Simulation summary

Neutral v_{Cd} in CuCd2GaSe4 in I-42m (Cd-rich) was studied in r2SCAN, where its formation energy equals 2.1 eV. Neutral v_{As} in K3AsSe3 in P213 (As-rich) was studied in r2SCAN+rVV10, where its formation energy equals 2.3 eV.